First-principles data

- dimerized Si(100) (2×1) with a single Br chemisorbed on every dimer atom, one impact of a neutral 50 eV Ar atom, incident at 75° from the normal, on a line that passes 1.68 Å from Br 2.1 Å above the top and 0.29 Å from Br 2.1 Å above the top, slab at 0 K, at the moment of the greatest force on the projectile: RPBE on r²SCAN geometries (remark: not checked against measurements; one trajectory, not a mean) potential energy relative to the slab at rest and the projectile at infinity 4.96 eV
- W(100) without adsorbates, one impact of a neutral 8 eV He atom, incident along the normal, on a line that passes 1.21 Å from W at the top and 1.58 Å from W at the top, slab at 0 K, at the moment of the greatest force on the projectile: PBEsol on r²SCAN geometries (remark: not checked against measurements; one trajectory, not a mean) potential energy relative to the slab at rest and the projectile at infinity 6.84 eV
- fluorinated monoclinic HfO2(-111), with 18.3 F per nm², one impact of a neutral 50 eV Ar atom, incident along the normal, aimed at a point 0.1 Å from the middle of the widest gap between the top atoms, on a line that passes 1.73 Å from F 1.0 Å above the top and 1.85 Å from F 0.3 Å above the top, slab at 0 K, at the moment of the greatest force on the projectile: r²SCAN+rVV10 on r²SCAN geometries (remark: not checked against measurements; one trajectory, not a mean) potential energy relative to the slab at rest and the projectile at infinity 36.06 eV
- graphite(0001), one impact of a neutral 42 eV Ar atom, incident along the normal, on a line that passes 0.70 Å from C at the top and 0.72 Å from C at the top, slab at 0 K, at the moment of the greatest force on the projectile: r²SCAN+rVV10 on r²SCAN geometries (remark: not checked against measurements; one trajectory, not a mean) potential energy relative to the slab at rest and the projectile at infinity 19.63 eV
- bare Pt(111), one impact of a neutral 6.8 eV Xe atom, incident at 30° from the normal, on a line that passes 1.38 Å from Pt at the top and 1.69 Å from Pt at the top, slab at 0 K, at the moment of the greatest force on the projectile: r²SCAN+rVV10 on r²SCAN geometries (remark: not checked against measurements; one trajectory, not a mean) potential energy relative to the slab at rest and the projectile at infinity 3.50 eV